Calculated properties

Na₅PO₄Te (P4/nmm, #129) / PBEsol / electron band mass: 0.36 m_0
C₆H₄ClN₃ (Fdd2, #43) / HSE06+D3(BJ) / electron band mass: 3.16 m_0